monoclinic KTaP2O8 [C2/m, no. 12] by r²SCAN+rVV10 -> crystal density 3.93 g/cm^3, energy above the convex hull of competing phases -5 meV/atom, atomization energy per atom 5.96 eV per atom
cubic zirconium tantalum nitride (ZrTa63N64) [Fm-3m, no. 225], without spin polarization by r2SCAN -> mean atomic volume 11 A^3/atom
monoclinic lithium tantalum niobium oxide (Li60Ta11NbO60) [C2/m, no. 12] by r2SCAN -> net magnetic moment μ 0.0 μB per atom
α-GeTe [R3m] by r²SCAN+rVV10 -> crystal density 6.11 g/cm^3, atomization energy per atom 3.31 eV per atom [lab value: density 6.14 g/cm³, cohesive energy 589 kJ/mol (heats of formation)]
ScNi [Pm-3m], (110) surface, no spin by PBEsol -> surface energy per unit area 1.5 J m⁻²
monoclinic cesium lithium copper selenide (Cs16LiCu15Se16) [C2/m, no. 12] by HSEsol -> computed band-gap energy 2.5 eV
cubic perovskite lead titanate by r2SCAN -> ε_∞ (r2SCAN) 7.59 [lab value: PbTiO3 (P4mm): electronic permittivity 6.25]
HgBeS2 [I-42d] by r2SCAN -> formation energy per atom -0.7 eV per atom
tetragonal calcium palladium phosphide (CaPd3P) [P4/nmm, no. 129] by r2SCAN -> formation energy per atom -0.9 eV per atom
tetragonal intermetallic Li3DyPd8Sn4 [P4/mmm, no. 123] by r2SCAN -> rigidity modulus 34 GPa, elastic modulus 93 GPa
orthorhombic lutetium molybdate by r2SCAN -> formation energy per atom -2.7 eV per atom
tetragonal AlAg2BSe4 [I-4, no. 82] by r²SCAN+rVV10 -> net magnetic moment μ 0.0 μB per atom
rhombohedral YLuO2F2 [R3m, no. 160] by HSE06 -> computed band-gap energy 6.8 eV
SrAlSiN3 [Cc] by DD-r²SCANH with spin-orbit coupling -> computed band-gap energy 5.4 eV
V16NSe15 [Cm] by r2SCAN -> formation energy per atom -1.0 eV per atom
YMoN3 [C2/c] by HSE06 -> computed smallest direct gap 3.20 eV, computed band gap in the presence of spin-orbit coupling 2.97 eV
rhombohedral AlCdSbTe [R3m, no. 160] by HSE06 with spin-orbit coupling where it matters, averaged at 300 K, over all directions -> average hole effective mass (HSE06) 0.34 m0
SrHgGe [P63mc] by r2SCAN -> formation energy per atom -0.6 eV per atom
monoclinic PtCd3Hg8Te8S4 [Cm, no. 8] by HSE06 -> computed band-gap energy 0.5 eV
orthorhombic InCdON [Pca21, no. 29] by r2SCAN -> mean atomic volume 16 A^3/atom
CdSb2 [I4122], interstitial Cu by a hydrogen-like model (on r²SCAN+rVV10's band mass) (remark: a hydrogen-like estimate) -> defect donor level below the conduction band edge 0.00 eV, min(E_T − E_V, E_C − E_T) for the deepest defect level 0.00 eV
Cu2CrSe4 [P-42m], orbitals: Cr Cu Se by r²SCAN+rVV10 -> computed difference between the minimum direct gap and the fundamental band gap of the freestanding monolayer 0.38 eV, monolayer ionization potential 5.10 eV, vacuum potential step across an isolated monolayer 0.00 eV, computed ΔE_g (free-standing 1L − bulk) 0.09 eV, total magnetic moment per area of an isolated single layer 0 μB per nm²
hexagonal scandium gallium oxide (ScGaO3) [P63cm, no. 185] by the study of doping limits (r²SCAN, against HSE06's band edges) -> n-type Fermi-level limit below E_C 0.21 eV, p-type dopability limit above the valence band edge 1.31 eV, min(n-type doping limit below CBM, p-type doping limit above VBM) 0.21 eV
rhombohedral ZrSc8Si2N6 [R-3, no. 148] by r2SCAN -> crystal density 3.99 g/cm^3, atomization energy per atom 6.10 eV per atom, D(E_F) 0.335 per eV per atom